rev-vdW-DF2 predicts that Si2H6 on O-precovered Ru(0001) (5.9 O/nm²) (1.02 nm² cell) (remark: an adsorbate has partly split; it may split as it lands) has a smallest bond length between Si of the adsorbate and Ru of the surface of 2.35 angstrom, a smallest bond length between H of the adsorbate and Ru of the surface of 1.70 angstrom, a longest intra-adsorbate Si-H bond length of 1.80 angstrom and a d_Si–Si of the adsorbed species of 2.88 angstrom.